Calculated properties

## HfTi2IrSi4 (space group Pm), +1.5% equibiaxial strain in (001)
DFT-PBEsol results
longest distance from Ti to its first shell of neighbours: 2.776 Å
strain normal to the (001) plane: -1.742 %

## columbite TiO2, +0.8% [001] uniaxial strain
DFT-PBE results
longest distance from Ti to its first shell of neighbours: 2.120 Å
mean transverse strain: -0.262 %

## TiSi3O8 (space group C2/m), +0.75% equibiaxial strain in (010)
DFT-PBE results
longest distance from Ti to its first shell of neighbours: 2.001 Å
strain normal to the (010) plane: -0.429 %

## TiVO4 (space group Pc), -0.75% [010] uniaxial strain
DFT-PBEsol results
longest distance from Ti to its first shell of neighbours: 2.116 Å
mean transverse strain: 0.298 %

## TiNbO4 (space group Cmmm), -1% equibiaxial strain in (100)
DFT-PBEsol results
longest distance from Ti to its first shell of neighbours: 1.966 Å
strain normal to the (100) plane: 0.359 %

## TiTaNb2Co4 (space group Amm2)
DFT-PBEsol results
longest distance from Ti to its first shell of neighbours: 2.853 Å

## TiNiGeSi (space group Pm), +0.8% biaxial strain in the (001) plane
DFT-PBEsol results
longest distance from Ti to its first shell of neighbours: 3.292 Å
strain normal to the (001) plane: -0.763 %

## ordered Hf0.5Ti0.5O2 (space group Pmn21), -1.2% equibiaxial strain in (010)
DFT-PBEsol results
longest distance from Ti to its first shell of neighbours: 1.982 Å
strain normal to the (010) plane: 1.364 %

## Ti4CN3 (space group C2/m), +1% equibiaxial strain in (010)
DFT-PBE results
longest distance from Ti to its first shell of neighbours: 2.179 Å
strain normal to the (010) plane: -0.537 %

## HfTi3O8 (space group Cmmm), +1% uniaxial strain along [100]
DFT-PBE results
longest distance from Ti to its first shell of neighbours: 2.045 Å
mean transverse strain: -0.130 %

## HfZr2TiN4 (space group Pmm2), -0.75% uniaxial strain along [100]
DFT-PBE results
longest distance from Ti to its first shell of neighbours: 2.260 Å
mean transverse strain: 0.205 %

## ordered Zr0.2Ti0.8N (space group Immm)
DFT-PBEsol results
longest distance from Ti to its first shell of neighbours: 2.182 Å

## TiSi2O6 (space group C2), -0.8% uniaxial strain along [010]
DFT-PBEsol results
longest distance from Ti to its first shell of neighbours: 1.807 Å

## ZrTiO4 (space group Cmmm)
DFT-PBEsol results
longest distance from Ti to its first shell of neighbours: 1.993 Å

## C54 TiSi2 (space group Fddd), +1.5% [100] uniaxial strain
DFT-PBE results
longest distance from Ti to its first shell of neighbours: 2.788 Å
mean transverse strain: -0.211 %

## ordered Zr0.5Ti0.5Si (space group Pmn21), -3% [100] uniaxial strain
DFT-PBE results
longest distance from Ti to its first shell of neighbours: 2.815 Å
mean transverse strain: 0.944 %

## TiTa (space group Cmmm), +0.5% equibiaxial strain in (010)
DFT-PBE results
longest distance from Ti to its first shell of neighbours: 2.855 Å
strain normal to the (010) plane: -0.548 %

## BaPbTi2O6 (space group Imm2), -1.5% equibiaxial strain in (001)
DFT-PBE results
longest distance from Ti to its first shell of neighbours: 1.984 Å
strain normal to the (001) plane: 0.992 %

## HfTaTi2Si4 (space group Pmm2), 6 GPa
DFT-PBE results
longest distance from Ti to its first shell of neighbours: 2.868 Å
change in volume: -4.542 %

## Ti3Nb2Ru5 (space group P2/m), +1.6% [100] uniaxial strain
DFT-r2SCAN results
longest distance from Ti to its first shell of neighbours: 2.717 Å
mean transverse strain: -0.489 %

## WTi3Si4 (space group Pm), 5 GPa
DFT-PBE results
longest distance from Ti to its first shell of neighbours: 2.716 Å
change in volume: -2.813 %

## ordered Zr0.5Ti0.5H (space group Pmmm), -2% equibiaxial strain in (010)
DFT-PBE results
longest distance from Ti to its first shell of neighbours: 1.872 Å
strain normal to the (010) plane: 1.960 %

## TiWAl4 (space group Amm2), +1% [001] uniaxial strain
DFT-PBEsol results
longest distance from Ti to its first shell of neighbours: 2.923 Å
mean transverse strain: -0.356 %

## B27-TiB
DFT-PBEsol results
longest distance from Ti to its first shell of neighbours: 2.526 Å